Relaxed structures from a DFT study of an adatom of Sc on free-standing monolayer 2H-MoSe2

They can include metastable forms and reference structures, such as a clean host or a free molecule. Learned potentials proposed many of the starting structures, and made any amorphous part.

A slab (Mo36ScSe72, charge -2, net moment 3 μB), relaxed in r2SCAN+rVV10:
109
Lattice="19.822 0 0 -9.911 17.1663 0 0 0 19" pbc="T T F"
Se 3.29 1.899 7.131
Se 6.602 1.896 7.09
Se 9.915 1.897 7.091
Se 13.225 1.895 7.13
Se 1.64 4.767 7.127
Se 4.949 4.765 7.08
Se 8.259 4.763 7.07
Se 11.571 4.762 7.087
Se 14.883 4.765 7.131
Se -3.295 7.615 7.117
Se -0.011 7.609 7.121
Se 3.293 7.633 7.087
Se 6.603 7.631 7.069
Se 9.916 7.632 7.07
Se 13.226 7.631 7.093
Se -4.951 10.494 7.104
Se -1.653 10.486 7.109
Se 1.646 10.493 7.101
Se 4.95 10.5 7.087
Se 8.259 10.499 7.082
Se 11.571 10.497 7.092
Se -6.615 13.366 7.115
Se -3.311 13.355 7.111
Se 0.003 13.355 7.107
Se 3.314 13.371 7.122
Se 6.603 13.368 7.127
Se 9.918 13.361 7.126
Se -4.984 16.214 7.121
Se -1.657 16.208 7.103
Se 1.669 16.213 7.123
Se 0.01 1.921 7.193
Se -1.657 4.686 7.229
Se 5.012 16.249 7.216
Se 8.258 16.228 7.247
Se -8.353 16.252 7.24
Se 16.539 1.896 7.259
Mo 8.257 2.86 8.734
Mo 3.316 5.735 8.75
Mo 6.611 5.724 8.724
Mo 9.906 5.726 8.726
Mo 4.955 8.583 8.731
Mo 8.26 8.577 8.724
Mo 11.562 8.582 8.735
Mo 6.603 11.434 8.75
Mo 3.315 0.01 8.804
Mo 13.195 0.005 8.81
Mo 1.687 2.892 8.804
Mo 4.97 2.867 8.75
Mo 11.55 2.86 8.755
Mo 14.808 2.892 8.805
Mo 0.02 5.731 8.804
Mo 13.206 5.731 8.754
Mo 16.497 5.748 8.806
Mo -4.949 8.587 8.76
Mo -1.655 8.585 8.774
Mo 1.65 8.584 8.755
Mo -6.602 11.449 8.759
Mo -3.302 11.446 8.761
Mo -0.003 11.449 8.759
Mo 3.303 11.445 8.755
Mo 9.914 11.429 8.752
Mo 8.265 14.239 8.798
Mo -4.96 14.303 8.774
Mo -1.652 14.302 8.761
Mo 1.646 14.303 8.774
Mo 4.952 14.292 8.808
Mo 11.571 14.264 8.805
Mo -3.309 17.164 8.758
Mo -0.003 17.164 8.758
Mo 16.548 0.003 8.927
Mo 19.737 0.113 8.914
Mo -1.59 2.771 8.917
Se 3.363 1.922 10.441
Se 6.62 1.913 10.401
Se 9.893 1.913 10.402
Se 1.698 4.82 10.445
Se 4.977 4.782 10.396
Se 8.258 4.774 10.38
Se 11.541 4.779 10.397
Se 14.826 4.816 10.447
Se 3.317 7.643 10.4
Se 6.611 7.627 10.379
Se 9.906 7.627 10.382
Se 13.202 7.641 10.402
Se -3.308 7.658 10.443
Se 0.007 7.651 10.434
Se -4.954 10.492 10.414
Se -1.651 10.498 10.42
Se 1.651 10.49 10.41
Se 4.954 10.475 10.399
Se 8.257 10.466 10.396
Se 11.566 10.472 10.402
Se -6.587 13.333 10.445
Se -3.3 13.349 10.42
Se -0.007 13.348 10.421
Se 3.284 13.332 10.435
Se 6.59 13.293 10.445
Se 9.931 13.288 10.447
Se -4.941 16.207 10.436
Se -1.657 16.213 10.412
Se 1.621 16.203 10.438
Se 13.152 1.918 10.451
Se -1.652 4.791 10.47
Se -8.262 16.205 10.458
Se 4.914 16.189 10.492
Se 16.347 1.991 10.645
Se 0.194 2.033 10.684
Se 8.23 16.009 10.661
Sc 18.183 0.955 11.931

A slab (Mo36ScSe72, charge -2, net moment 5 μB), relaxed in r2SCAN+rVV10:
109
Lattice="19.822 0 0 -9.911 17.1663 0 0 0 19" pbc="T T F"
Se 3.311 1.908 6.998
Se 6.602 1.91 7.002
Se 9.911 1.907 6.99
Se 13.22 1.911 7.002
Se 16.508 1.913 6.993
Se -1.647 4.758 7.017
Se 1.647 4.756 7.018
Se 4.952 4.763 7.001
Se 8.257 4.769 6.992
Se 11.565 4.77 6.991
Se 14.87 4.765 7.001
Se -3.299 7.627 6.995
Se 0.001 7.621 6.999
Se 3.301 7.627 6.996
Se 6.606 7.63 6.991
Se 9.911 7.631 6.992
Se 13.218 7.631 6.991
Se -4.954 10.492 6.993
Se -1.65 10.489 6.994
Se 1.653 10.488 6.994
Se 4.957 10.493 6.994
Se 8.265 10.493 7.002
Se 11.56 10.493 7.001
Se 0.001 13.349 6.993
Se 9.914 13.334 6.98
Se -6.613 13.361 7.017
Se -3.305 13.352 6.995
Se 3.308 13.352 6.995
Se 6.617 13.363 7.018
Se -4.956 16.214 7.011
Se -1.65 16.21 6.992
Se 1.652 16.21 6.992
Se 4.957 16.214 7.01
Se -0.002 1.882 7.094
Se -8.267 16.215 7.087
Se 8.272 16.222 7.095
Mo 9.911 0.001 8.645
Mo 8.265 2.862 8.647
Mo 11.557 2.863 8.647
Mo 6.608 5.727 8.648
Mo 9.912 5.723 8.644
Mo 13.214 5.727 8.648
Mo -4.955 8.583 8.647
Mo 4.957 8.582 8.647
Mo 8.256 8.579 8.648
Mo 11.567 8.579 8.648
Mo -3.299 11.446 8.649
Mo 0.001 11.442 8.648
Mo 3.301 11.447 8.65
Mo -1.652 14.298 8.649
Mo 1.654 14.298 8.649
Mo 6.621 0 8.653
Mo 13.204 0.001 8.653
Mo 3.349 0.05 8.683
Mo 16.467 0.063 8.681
Mo 1.712 2.857 8.685
Mo 4.948 2.861 8.666
Mo 14.874 2.863 8.666
Mo 18.104 2.858 8.684
Mo -3.308 5.727 8.656
Mo 0 5.73 8.671
Mo 3.309 5.726 8.656
Mo -1.645 8.584 8.651
Mo 1.647 8.584 8.651
Mo 6.608 11.435 8.654
Mo 13.218 11.434 8.653
Mo 9.913 11.452 8.667
Mo 8.319 14.242 8.677
Mo 11.511 14.245 8.676
Mo -4.936 14.306 8.663
Mo 4.938 14.307 8.664
Mo -9.898 17.162 8.765
Se 6.619 1.91 10.308
Se 9.911 1.906 10.302
Se 13.203 1.912 10.308
Se -1.666 4.787 10.323
Se 1.666 4.786 10.323
Se 4.962 4.776 10.312
Se 8.261 4.77 10.3
Se 11.561 4.771 10.301
Se 14.86 4.779 10.312
Se -3.304 7.636 10.306
Se 0.001 7.639 10.316
Se 3.305 7.636 10.306
Se 6.606 7.63 10.304
Se 9.912 7.627 10.301
Se 13.217 7.63 10.303
Se -4.95 10.486 10.305
Se -1.649 10.491 10.305
Se 1.651 10.491 10.305
Se 4.952 10.487 10.304
Se 8.257 10.48 10.31
Se 11.569 10.479 10.31
Se -6.598 13.333 10.309
Se -3.292 13.345 10.312
Se 0.001 13.348 10.304
Se 3.295 13.346 10.313
Se 6.602 13.336 10.309
Se -4.917 16.212 10.32
Se -1.64 16.209 10.304
Se 1.642 16.209 10.303
Se 4.92 16.214 10.32
Se 3.329 1.919 10.371
Se 16.491 1.924 10.374
Se 9.915 13.318 10.385
Se -8.167 16.172 10.397
Se 8.176 16.18 10.383
Se -0.002 2.018 10.484
Sc 0.008 0.013 12.02

A slab (Mo36ScSe72, charge -2, net moment 1 μB), relaxed in r2SCAN+rVV10:
109
Lattice="19.822 0 0 -9.911 17.1663 0 0 0 19" pbc="T T F"
Se 3.287 1.898 7.145
Se 6.601 1.895 7.106
Se 9.916 1.895 7.106
Se 13.23 1.898 7.145
Se 1.635 4.759 7.145
Se 4.947 4.764 7.095
Se 8.259 4.762 7.084
Se 11.57 4.764 7.095
Se 14.882 4.759 7.145
Se -3.292 7.611 7.13
Se -0.012 7.611 7.13
Se 3.29 7.631 7.106
Se 6.602 7.632 7.084
Se 9.916 7.632 7.084
Se 13.228 7.631 7.105
Se -4.951 10.493 7.116
Se -1.652 10.484 7.123
Se 1.646 10.493 7.116
Se 4.947 10.501 7.106
Se 8.259 10.499 7.095
Se 11.57 10.501 7.106
Se -6.618 13.371 7.13
Se -3.31 13.354 7.123
Se 0.005 13.354 7.124
Se 3.313 13.371 7.13
Se 6.607 13.37 7.145
Se 9.91 13.37 7.145
Se -4.978 16.211 7.13
Se -1.652 16.206 7.116
Se 1.673 16.211 7.13
Se -0.001 1.908 7.216
Se 16.518 1.907 7.218
Se 8.258 16.212 7.215
Se -1.652 4.66 7.255
Se -8.354 16.267 7.255
Se 5.049 16.267 7.256
Mo 8.259 2.859 8.749
Mo 6.611 5.724 8.74
Mo 9.907 5.724 8.74
Mo 4.954 8.583 8.749
Mo 8.259 8.578 8.74
Mo 11.564 8.584 8.748
Mo 3.33 0.011 8.817
Mo 13.187 0.011 8.818
Mo 1.694 2.886 8.823
Mo 4.967 2.866 8.767
Mo 11.55 2.866 8.767
Mo 14.822 2.886 8.823
Mo 0.022 5.74 8.818
Mo 3.314 5.729 8.767
Mo 13.203 5.729 8.767
Mo 16.495 5.739 8.818
Mo -4.948 8.587 8.773
Mo -1.652 8.583 8.789
Mo 1.644 8.587 8.773
Mo -6.6 11.449 8.773
Mo -3.302 11.445 8.776
Mo -0.003 11.445 8.776
Mo 3.296 11.449 8.773
Mo 6.606 11.43 8.767
Mo 9.911 11.431 8.767
Mo -4.956 14.305 8.789
Mo -1.652 14.303 8.776
Mo 1.652 14.305 8.789
Mo 4.951 14.276 8.818
Mo 8.259 14.256 8.823
Mo 11.566 14.276 8.817
Mo -3.305 17.157 8.773
Mo 0 17.157 8.773
Mo 16.652 0.075 8.921
Mo 19.687 0.078 8.92
Mo 18.171 2.707 8.921
Se 6.621 1.91 10.417
Se 9.896 1.911 10.417
Se 4.976 4.78 10.416
Se 8.259 4.773 10.397
Se 11.541 4.78 10.416
Se 3.314 7.64 10.417
Se 6.611 7.627 10.397
Se 9.907 7.627 10.397
Se 13.204 7.64 10.417
Se -4.955 10.491 10.43
Se -1.652 10.496 10.436
Se 1.65 10.491 10.43
Se 4.951 10.476 10.417
Se 8.259 10.466 10.416
Se 11.566 10.476 10.416
Se -3.3 13.349 10.436
Se -0.005 13.349 10.436
Se -1.652 16.21 10.43
Se 3.364 1.916 10.462
Se 13.153 1.917 10.462
Se -1.652 4.756 10.464
Se 1.69 4.816 10.462
Se 14.827 4.816 10.462
Se -3.307 7.651 10.457
Se 0.002 7.651 10.458
Se -6.591 13.338 10.457
Se 3.286 13.338 10.458
Se 6.585 13.294 10.462
Se 9.933 13.294 10.462
Se -8.272 16.219 10.463
Se -4.936 16.204 10.457
Se 1.631 16.204 10.457
Se 4.966 16.219 10.464
Se 0.203 2.025 10.743
Se 16.314 2.025 10.743
Se 8.259 15.978 10.743
Sc 18.169 0.954 11.916

A slab (Mo36ScSe72, charge -2, net moment 1 μB), relaxed in r2SCAN+rVV10:
109
Lattice="19.822 0 0 -9.911 17.1663 0 0 0 19" pbc="T T F"
Se 9.912 1.909 6.948
Se 16.51 1.947 6.931
Se 8.258 4.769 6.95
Se 6.608 7.631 6.949
Se 3.299 13.35 6.95
Se 9.939 13.327 6.934
Se -0.012 1.897 7.006
Se 3.288 1.899 6.966
Se 6.6 1.906 6.955
Se 13.22 1.916 6.96
Se -1.653 4.768 6.976
Se 1.647 4.776 6.958
Se 4.95 4.764 6.955
Se 11.565 4.771 6.952
Se 14.868 4.777 6.964
Se -3.301 7.634 6.958
Se -0.002 7.629 6.958
Se 3.301 7.633 6.954
Se 9.914 7.632 6.953
Se 13.219 7.633 6.952
Se -4.952 10.492 6.958
Se -1.652 10.491 6.956
Se 1.65 10.49 6.953
Se 4.956 10.494 6.956
Se 8.269 10.492 6.962
Se 11.569 10.489 6.965
Se -6.609 13.352 6.977
Se -3.307 13.351 6.958
Se -0.002 13.351 6.953
Se 6.611 13.355 6.974
Se -8.274 16.207 7.007
Se -4.952 16.205 6.958
Se -1.651 16.21 6.954
Se 1.655 16.212 6.955
Se 4.962 16.214 6.973
Se 8.243 16.204 7.04
Mo 6.612 -0.002 8.61
Mo 9.91 0.006 8.605
Mo 13.208 0.01 8.612
Mo 16.465 0.119 8.631
Mo 1.657 2.888 8.626
Mo 4.947 2.857 8.612
Mo 8.261 2.86 8.604
Mo 11.558 2.865 8.607
Mo 14.877 2.872 8.622
Mo 18.124 2.859 8.638
Mo -3.306 5.736 8.618
Mo 0.004 5.733 8.622
Mo 3.304 5.728 8.61
Mo 6.607 5.726 8.604
Mo 9.912 5.723 8.604
Mo 13.211 5.734 8.61
Mo -4.956 8.584 8.613
Mo -1.648 8.586 8.613
Mo 1.646 8.585 8.61
Mo 4.959 8.58 8.605
Mo 8.26 8.578 8.608
Mo 11.57 8.576 8.611
Mo -6.597 11.436 8.619
Mo -3.3 11.447 8.614
Mo 0 11.445 8.609
Mo 6.611 11.434 8.613
Mo 9.925 11.449 8.624
Mo 3.294 11.45 8.609
Mo 8.33 14.201 8.633
Mo -4.945 14.305 8.623
Mo -1.653 14.3 8.61
Mo 1.652 14.295 8.609
Mo 4.929 14.289 8.62
Mo 11.539 14.268 8.639
Mo -6.581 17.158 8.626
Mo 0.017 0.011 8.667
Se 0.002 1.95 10.337
Se 3.302 1.907 10.276
Se 6.609 1.91 10.261
Se 9.91 1.909 10.261
Se 13.205 1.915 10.267
Se 16.495 1.953 10.339
Se -1.66 4.789 10.278
Se 1.661 4.793 10.282
Se 4.958 4.77 10.262
Se 8.258 4.768 10.257
Se 11.56 4.771 10.262
Se 14.859 4.785 10.27
Se -3.302 7.639 10.271
Se 0.001 7.639 10.272
Se 3.305 7.636 10.262
Se 6.607 7.628 10.262
Se 9.911 7.626 10.262
Se 13.216 7.631 10.27
Se -4.946 10.487 10.271
Se -1.648 10.493 10.268
Se 1.65 10.491 10.265
Se 4.952 10.488 10.261
Se 8.26 10.478 10.268
Se 11.573 10.476 10.271
Se -6.593 13.335 10.279
Se -3.295 13.349 10.273
Se 3.289 13.344 10.275
Se 6.597 13.333 10.268
Se 9.937 13.31 10.338
Se -0.001 13.351 10.265
Se -8.221 16.194 10.337
Se -4.929 16.21 10.282
Se -1.646 16.213 10.262
Se 1.648 16.213 10.26
Se 4.936 16.215 10.266
Se 8.188 16.173 10.258
Sc 9.888 17.152 12.069

A slab (Mo36ScSe72, net moment 1 μB), relaxed in r2SCAN+rVV10:
109
Lattice="19.822 0 0 -9.911 17.1663 0 0 0 19" pbc="T T F"
Se 8.259 16.225 6.325
Se 0.011 1.921 6.441
Se 16.506 1.919 6.444
Se 6.622 13.35 6.438
Se 9.893 13.351 6.44
Se -8.222 16.209 6.412
Se 4.918 16.21 6.413
Se 3.313 1.913 6.514
Se 6.611 1.911 6.537
Se 9.907 1.911 6.538
Se 13.205 1.913 6.515
Se -1.653 4.771 6.504
Se 1.662 4.764 6.522
Se 4.96 4.771 6.54
Se 8.259 4.772 6.546
Se 11.557 4.771 6.541
Se 14.855 4.763 6.524
Se -3.308 7.625 6.528
Se 0.002 7.625 6.527
Se 3.309 7.628 6.536
Se 6.609 7.631 6.539
Se 9.908 7.631 6.539
Se 13.207 7.628 6.538
Se -4.957 10.483 6.524
Se -1.653 10.484 6.527
Se 1.65 10.483 6.523
Se 4.963 10.49 6.516
Se 8.259 10.491 6.514
Se 11.553 10.49 6.518
Se -6.6 13.342 6.496
Se -3.301 13.349 6.522
Se -0.005 13.349 6.521
Se 3.294 13.342 6.495
Se -4.948 16.218 6.516
Se -1.653 16.215 6.533
Se 1.642 16.217 6.515
Mo 8.256 14.409 8.037
Mo 6.615 17.096 8.003
Mo 9.904 17.1 8
Mo 18.169 2.828 8.117
Mo 4.985 14.325 8.104
Mo 11.531 14.326 8.105
Mo -6.633 17.159 8.15
Mo 3.328 17.158 8.149
Mo 6.602 -0.001 8.188
Mo 9.916 -0.001 8.188
Mo 1.647 2.836 8.157
Mo 14.871 2.834 8.159
Mo 4.953 2.857 8.19
Mo 8.259 2.862 8.2
Mo 11.565 2.857 8.191
Mo -0.001 5.706 8.174
Mo 3.302 5.717 8.192
Mo 6.607 5.726 8.201
Mo 9.91 5.726 8.202
Mo 13.215 5.717 8.194
Mo 16.518 5.706 8.175
Mo -1.653 8.574 8.184
Mo 1.653 8.58 8.186
Mo 4.961 8.595 8.19
Mo 8.258 8.597 8.19
Mo 11.556 8.595 8.191
Mo 14.864 8.58 8.187
Mo -3.308 11.442 8.181
Mo 0.002 11.442 8.18
Mo 3.311 11.447 8.167
Mo 13.205 11.448 8.168
Mo 6.619 11.481 8.152
Mo 9.897 11.481 8.153
Mo -4.965 14.308 8.166
Mo -1.653 14.303 8.183
Mo 1.659 14.308 8.166
Se -0.045 1.803 9.767
Se 16.564 1.799 9.768
Se 3.286 1.886 9.824
Se 13.231 1.885 9.825
Se -1.652 4.72 9.808
Se 1.641 4.738 9.83
Se 14.877 4.737 9.831
Se -3.304 7.614 9.838
Se -0.001 7.614 9.838
Se 3.306 7.634 9.845
Se 13.211 7.634 9.847
Se -4.967 10.497 9.835
Se -1.653 10.488 9.837
Se 1.662 10.497 9.834
Se 4.976 10.529 9.827
Se 8.258 10.532 9.825
Se 11.54 10.529 9.829
Se -6.651 13.372 9.797
Se -3.317 13.354 9.833
Se 0.012 13.354 9.832
Se 3.345 13.372 9.796
Se 6.667 13.47 9.766
Se 9.846 13.472 9.766
Se -8.363 16.194 9.778
Se -4.989 16.21 9.825
Se -1.652 16.208 9.843
Se 1.684 16.21 9.825
Se 5.057 16.192 9.779
Se 6.601 1.902 9.852
Se 9.916 1.901 9.852
Se 4.95 4.765 9.853
Se 8.258 4.771 9.859
Se 11.567 4.764 9.854
Se 6.608 7.645 9.852
Se 9.908 7.645 9.853
Sc 8.267 16.663 10.521
Se 8.226 15.807 12.675

A slab (Mo36ScSe72, net moment 1 μB), relaxed in HSE06:
109
Lattice="19.6876 0 0 -9.8438 17.05 0 0 0 19" pbc="T T F"
Se 8.204 16.115 6.283
Se 0.012 1.907 6.388
Se 16.395 1.904 6.39
Se -1.641 4.738 6.446
Se -6.555 13.25 6.437
Se 3.274 13.251 6.437
Se 6.583 13.26 6.388
Se 9.824 13.26 6.389
Se -8.168 16.1 6.36
Se 4.889 16.101 6.361
Se 3.291 1.899 6.456
Se 6.567 1.897 6.475
Se 9.841 1.897 6.476
Se 13.117 1.899 6.457
Se 1.651 4.73 6.463
Se 4.928 4.738 6.479
Se 8.204 4.739 6.485
Se 11.48 4.738 6.479
Se 14.756 4.729 6.465
Se -3.285 7.572 6.467
Se 0.004 7.573 6.466
Se 3.289 7.576 6.476
Se 6.566 7.578 6.478
Se 9.842 7.578 6.479
Se 13.118 7.575 6.477
Se -4.922 10.411 6.462
Se -1.641 10.412 6.466
Se 1.641 10.411 6.462
Se 4.932 10.419 6.458
Se 8.204 10.419 6.458
Se 11.475 10.418 6.459
Se -3.278 13.257 6.46
Se -0.003 13.257 6.459
Se -4.914 16.107 6.455
Se -1.64 16.104 6.47
Se 1.633 16.107 6.455
Mo 6.569 16.983 7.949
Mo 9.84 16.987 7.946
Mo 4.952 14.225 8.042
Mo 11.455 14.225 8.043
Mo 8.202 14.306 7.984
Mo 6.559 -0.001 8.119
Mo 9.849 -0.002 8.119
Mo 1.638 2.817 8.093
Mo 4.922 2.837 8.122
Mo 8.204 2.841 8.131
Mo 11.486 2.837 8.123
Mo 14.77 2.816 8.095
Mo 18.047 2.811 8.055
Mo 0.001 5.668 8.107
Mo 3.282 5.678 8.125
Mo 6.563 5.686 8.133
Mo 9.844 5.686 8.133
Mo 13.126 5.677 8.126
Mo 16.407 5.668 8.108
Mo -1.64 8.516 8.115
Mo 1.643 8.522 8.118
Mo 4.929 8.535 8.123
Mo 8.204 8.536 8.124
Mo 11.478 8.535 8.124
Mo 14.764 8.521 8.119
Mo -3.284 11.364 8.112
Mo 0.003 11.364 8.111
Mo 3.289 11.368 8.1
Mo 6.577 11.399 8.09
Mo 9.83 11.4 8.091
Mo 13.118 11.368 8.101
Mo -4.929 14.21 8.098
Mo -1.64 14.205 8.113
Mo 1.648 14.21 8.098
Mo -6.584 17.042 8.085
Mo 3.304 17.042 8.085
Se -0.042 1.797 9.697
Se 16.451 1.794 9.699
Se -1.64 4.693 9.736
Se -6.601 13.279 9.724
Se 3.32 13.279 9.723
Se 6.616 13.371 9.7
Se 9.789 13.372 9.7
Se -8.293 16.082 9.71
Se 5.012 16.08 9.711
Se 3.268 1.874 9.751
Se 6.558 1.887 9.776
Se 9.849 1.887 9.776
Se 13.139 1.873 9.752
Se 1.632 4.708 9.757
Se 4.918 4.731 9.778
Se 8.204 4.737 9.783
Se 11.489 4.731 9.779
Se 14.776 4.707 9.758
Se -3.28 7.563 9.763
Se 0 7.563 9.763
Se 3.284 7.581 9.771
Se 6.564 7.591 9.778
Se 9.842 7.591 9.778
Se 13.123 7.581 9.772
Se -4.931 10.425 9.76
Se -1.64 10.417 9.761
Se 1.651 10.425 9.76
Se 4.941 10.454 9.755
Se 8.203 10.455 9.755
Se 11.466 10.454 9.756
Se -3.292 13.262 9.757
Se 0.012 13.262 9.757
Se -4.95 16.099 9.751
Se -1.64 16.097 9.767
Se 1.67 16.098 9.751
Sc 8.212 16.526 10.533
Se 8.18 15.796 12.717

A slab (Mo36ScSe72, charge +1), relaxed in HSE06:
109
Lattice="19.6876 0 0 -9.8438 17.05 0 0 0 19" pbc="T T F"
Se 3.314 1.912 6.985
Se 6.57 1.899 7.022
Se 9.853 1.899 7.025
Se 13.138 1.903 7.047
Se 1.639 4.725 7.042
Se 4.931 4.738 7.022
Se 8.214 4.741 7.02
Se 11.493 4.74 7.036
Se -0.003 7.566 7.041
Se 3.283 7.579 7.018
Se 6.573 7.58 7.025
Se 9.853 7.581 7.036
Se 13.129 7.578 7.046
Se -1.644 10.416 7.038
Se 1.64 10.417 7.027
Se 4.927 10.417 7.026
Se 8.218 10.423 7.046
Se -3.291 13.262 7.041
Se -0.001 13.26 7.027
Se 3.29 13.264 7.032
Se 6.574 13.256 7.049
Se -4.932 16.103 7.042
Se -1.638 16.101 7.019
Se 1.642 16.106 7.027
Se 0.001 1.867 7.113
Se 16.423 1.903 7.082
Se -1.641 4.719 7.072
Se 14.771 4.733 7.057
Se -3.28 7.571 7.05
Se -4.926 10.421 7.05
Se 11.486 10.423 7.057
Se -6.575 13.267 7.072
Se 9.861 13.268 7.08
Se -8.225 16.115 7.113
Se 4.925 16.113 7.05
Se 8.212 16.106 7.12
Mo 6.576 0.005 8.67
Mo 9.842 0.001 8.674
Mo 13.114 0.002 8.691
Mo 16.373 0.015 8.732
Mo 3.284 0.089 8.668
Mo 1.721 2.799 8.669
Mo 4.925 2.842 8.68
Mo 8.21 2.848 8.672
Mo 11.486 2.845 8.686
Mo 14.767 2.845 8.719
Mo -3.283 5.683 8.712
Mo -0.004 5.678 8.702
Mo 3.295 5.69 8.67
Mo 6.574 5.683 8.672
Mo 9.848 5.684 8.682
Mo 13.125 5.685 8.698
Mo -4.92 8.524 8.699
Mo -1.636 8.524 8.693
Mo 1.647 8.522 8.678
Mo 4.924 8.521 8.673
Mo 8.209 8.522 8.686
Mo 11.487 8.522 8.697
Mo -6.562 11.363 8.711
Mo -3.278 11.368 8.694
Mo 0.002 11.366 8.68
Mo 3.284 11.364 8.677
Mo 6.56 11.353 8.69
Mo 9.849 11.363 8.718
Mo -4.927 14.204 8.703
Mo -1.639 14.212 8.679
Mo 1.641 14.21 8.677
Mo 4.925 14.208 8.694
Mo 8.202 14.169 8.73
Mo -1.643 2.848 8.754
Mo -8.199 14.2 8.753
Mo 9.839 17.046 8.793
Se 6.576 1.898 10.322
Se 9.84 1.895 10.327
Se 13.107 1.894 10.348
Se 1.675 4.723 10.315
Se 4.933 4.744 10.322
Se 8.205 4.736 10.328
Se 11.478 4.736 10.34
Se 0.013 7.582 10.341
Se 3.287 7.575 10.327
Se 6.563 7.572 10.326
Se 9.842 7.57 10.34
Se 13.126 7.577 10.349
Se -1.632 10.423 10.34
Se 1.644 10.418 10.327
Se 4.913 10.403 10.331
Se 8.196 10.401 10.347
Se -3.27 13.267 10.341
Se 0.002 13.262 10.328
Se 3.273 13.254 10.331
Se -4.916 16.137 10.315
Se -1.639 16.107 10.327
Se 1.624 16.1 10.331
Se 3.313 1.91 10.38
Se 16.391 1.906 10.388
Se 14.756 4.747 10.361
Se -1.641 4.769 10.374
Se -3.277 7.588 10.351
Se -4.91 10.415 10.351
Se 11.49 10.403 10.36
Se -6.534 13.242 10.373
Se 6.533 13.219 10.354
Se 9.848 13.239 10.388
Se 8.103 16.04 10.367
Se 4.873 16.094 10.356
Se 0.032 1.951 10.459
Se -8.143 16.098 10.463
Sc 9.811 17.028 12.015

A slab (Mo36ScSe72, net moment 1 μB), relaxed in HSE06:
109
Lattice="19.6876 0 0 -9.8438 17.05 0 0 0 19" pbc="T T F"
Se 3.279 1.889 7.217
Se 6.562 1.887 7.176
Se 9.851 1.887 7.177
Se 13.141 1.888 7.223
Se 1.632 4.727 7.218
Se 4.921 4.733 7.166
Se 8.207 4.731 7.157
Se 11.493 4.732 7.173
Se 14.78 4.726 7.223
Se -3.276 7.563 7.202
Se -0.008 7.56 7.199
Se 3.275 7.578 7.168
Se 6.563 7.579 7.154
Se 9.85 7.578 7.157
Se 13.136 7.576 7.177
Se -4.921 10.423 7.184
Se -1.643 10.415 7.187
Se 1.638 10.421 7.178
Se 4.919 10.425 7.169
Se 8.205 10.423 7.166
Se 11.491 10.425 7.176
Se -6.576 13.278 7.201
Se -3.289 13.266 7.19
Se 0.003 13.266 7.187
Se 3.293 13.277 7.198
Se 6.565 13.273 7.218
Se 9.847 13.268 7.218
Se -4.942 16.107 7.201
Se -1.642 16.101 7.184
Se 1.656 16.106 7.202
Se 0.005 1.897 7.316
Se -1.645 4.673 7.293
Se -8.274 16.146 7.306
Se 4.973 16.138 7.292
Se 8.2 16.093 7.309
Se 16.435 1.879 7.356
Mo 8.206 2.842 8.816
Mo 11.472 2.846 8.838
Mo 4.941 2.852 8.835
Mo 3.298 5.695 8.83
Mo 6.568 5.685 8.806
Mo 9.842 5.685 8.809
Mo 13.116 5.692 8.838
Mo -4.92 8.531 8.837
Mo -1.64 8.527 8.846
Mo 1.642 8.527 8.83
Mo 4.923 8.525 8.809
Mo 8.205 8.521 8.806
Mo 11.486 8.523 8.816
Mo 6.561 11.347 8.831
Mo 9.845 11.346 8.835
Mo -6.559 11.37 8.837
Mo -3.282 11.368 8.835
Mo -0.001 11.367 8.832
Mo 3.28 11.365 8.83
Mo -4.926 14.211 8.85
Mo -1.641 14.209 8.835
Mo 1.639 14.207 8.847
Mo -3.281 17.046 8.837
Mo -0.004 17.046 8.837
Mo 3.305 0.014 8.881
Mo 13.101 0.004 8.886
Mo 1.698 2.866 8.898
Mo 14.715 2.87 8.904
Mo 0.01 5.696 8.881
Mo 16.392 5.702 8.886
Mo 8.208 14.15 8.899
Mo 4.915 14.194 8.881
Mo 11.485 14.185 8.88
Mo 19.595 0.044 8.967
Mo -1.595 2.814 8.994
Mo 6.612 17.022 8.99
Se 3.36 1.906 10.523
Se 6.584 1.9 10.477
Se 9.827 1.898 10.479
Se 13.056 1.902 10.527
Se 8.204 4.742 10.458
Se 11.463 4.749 10.477
Se 1.688 4.795 10.516
Se 4.947 4.753 10.475
Se 14.725 4.792 10.526
Se -3.287 7.611 10.511
Se 0.009 7.606 10.504
Se 3.296 7.592 10.472
Se 6.567 7.576 10.455
Se 9.84 7.575 10.458
Se 13.114 7.591 10.478
Se -4.921 10.423 10.486
Se -1.64 10.428 10.487
Se 1.641 10.419 10.479
Se 4.917 10.4 10.472
Se 8.202 10.39 10.475
Se 11.49 10.4 10.477
Se -6.546 13.247 10.511
Se 3.261 13.239 10.504
Se 6.534 13.191 10.517
Se 9.874 13.19 10.522
Se -3.277 13.259 10.488
Se -0.006 13.256 10.487
Se -8.198 16.1 10.524
Se -4.9 16.096 10.512
Se -1.643 16.101 10.487
Se 1.609 16.091 10.511
Se -1.638 4.787 10.552
Se 4.881 16.076 10.55
Se 16.22 2.002 10.742
Se 0.203 2.055 10.744
Se 8.167 15.851 10.737
Sc 18.077 0.933 11.846
